Compound, Symmetry, System, Functional, Remark, Result
monoclinic CsKO2, "C2/c, no. 15", "neutral Cs vacancy (VCs), 32-atom cell", DSH, doubtful: the cell's symmetry or starting geometry may have kept it from a lower structure, computed largest eigenvalue gap in the neighborhood of the Fermi level 3.031 eV; computed gap between the highest occupied and lowest unoccupied levels 1.100 eV; highest spin moment of any atom 0.254 Bohr magnetons
monoclinic Al8Sb3P5, "C2, no. 5", -, SevenNet-0 (machine-learned potential), -, ω_max(Γ) of the simulation cell 419.2 cm^-1; enthalpy of mixing ΔH_mix from the P42/mnm end members AlP and AlSb 68.42 meV/atom
monoclinic Sr2MgZnBi4, "C2, no. 5", "neutral Mg vacancy (VMg), 32-atom cell, from the pure elements", PET-OMat-S+D3(BJ) (machine-learned potential), -, energy of formation 0.94 eV
triclinic Ag2HgGeTeS3, "P1, no. 1", -, PET-OMAD-S (machine-learned potential), -, shear modulus (VRH average) 12.99 GPa; E_VRH 33.99 GPa; ω_max(Γ) of the simulation cell 342.5 cm^-1; enthalpy of mixing ΔH_mix from the I-4 end members Ag2HgGeTe4 and Ag2HgGeS4 14.91 meV/atom; ν (Hill average) 0.308; v_L (polycrystal) 2.774 km s⁻¹
cubic CaTiIrGa, "F-43m, no. 216", -, PET-OMat-S+D3(BJ) (machine-learned potential), -, K_0 133 GPa
trigonal UCu2As2, "P-3m1, no. 164", "(11-20) slab, 4.0 Å film", HSE06, doubtful, electron affinity (EA) 3.45 eV
monoclinic Si7Ge, "Cm, no. 8", -, TM, doubtful: it includes the strain energy of another functional's geometry, "mixing enthalpy (reference states: Si and Ge, both in space group P63/mmc) 4.626 meV/atom"
Nb3Co4Ge4, Immm, -, r2SCAN, -, density of states within about 0.4 eV of the Fermi energy 0.622 states/eV per atom
tetragonal TiNbGe, "I4/mmm, no. 139", "W incorporated on the Nb sublattice (WNb), 1 in 10", HSE06, -, ΔE_sub 0.54 eV
UFeSi, Pnma, "(010) surface, 3.8 Å film", SOGGA, -, density of states within about 0.2 eV of the Fermi energy 1.428 states/eV per atom
HfSnGe2O8, C2/m, "S substituting for O (next to 1 Ge, 1 Hf and 1 Sn), 1 in 24", HSE12s, -, computed largest eigenvalue gap in the neighborhood of the Fermi level 3.218 eV; computed gap between the highest occupied and lowest unoccupied levels 3.218 eV
potassium hexafluoroiridate(V), -, "(11-20)-oriented film, about 8 Å thick (on the ordered crystal's own axes)", r2SCAN, -, electron affinity (EA) 7.04 eV